compound & space group & theory & shear modulus [GPa] & Young's modulus [GPa] & Poisson ratio & density [g/cm³] & hydrostatic bulk modulus [GPa] & universal anisotropy index & experiment \\
\hline
Al2 Ir2 La1 & P4/nmm & r2SCAN & 45.7 & 124 & 0.35 & 10.2 & 139 & 0.11 & - \\
Ni1 Sc1 Zr2 & Cmcm & r2SCAN & 37.1 & 97.8 & 0.32 & 5.97 & 88.4 & 0.19 & - \\
C1 Co2 Nb4 & Fd$\bar{3}$m & r2SCAN & 100 & 261 & 0.30 & 8.36 & 216 & 0.00 & - \\
Cs8 Ni3 O8 & C2/m & r²SCAN+U+rVV10 & 7.6 & 20.5 & 0.35 & 4.65 & 21.8 & 1.6 & - \\
Cu1 La4 Zn1 & P4/mmm & r2SCAN & 21.5 & 53.9 & 0.25 & 6.41 & 36.0 & 0.27 & - \\
N2 V3 & R$\bar{3}$c & r2SCAN & 137 & 356 & 0.30 & 6.18 & 300 & 0.19 & - \\
C$_{12}$H$_{16}$AgBF$_{4}$N$_{4}$O$_{2}$ & P$\bar{4}$ & r²SCAN+rVV10 & 5.7 & 15.3 & 0.33 & 1.82 & 15.4 & 2.1 & - \\
HfTiCu2Ge4 & P4mm & r2SCAN & 76.7 & 192 & 0.25 & 8.62 & 128 & 0.28 & - \\
Cu2 Pd5 Ta1 & I4/mmm & r2SCAN & 75.1 & 200 & 0.33 & 12.2 & 194 & 0.69 & - \\
Ag2 Al1 Ca1 S4 & I$\bar{4}$2m & r2SCAN & 18.5 & 50.3 & 0.36 & 4.10 & 58.1 & 0.75 & - \\
calcium molybdenum oxide (CaMoO$_{4}$) & I4$_{1}$/amd & r2SCAN & 29.4 & 78.6 & 0.34 & 3.72 & 79.4 & 2.2 & CaMoO4 (I41/a): shear modulus = 39.84 GPa (293 K, Hill average from single-crystal elastic constants), Young's modulus = 103 GPa, Poisson's ratio = 0.29, bulk modulus = 80.5 GPa (single crystal, 298 K, Reuss value from single-crystal elastic constants); CaMoO4 (phase not stated): density = 4255 kg/m³ (single crystal, tetragonal 4/m) \\
Ca2Pd6As & C2/m & r2SCAN & 31.4 & 86.3 & 0.37 & 8.13 & 113 & 0.54 & - \\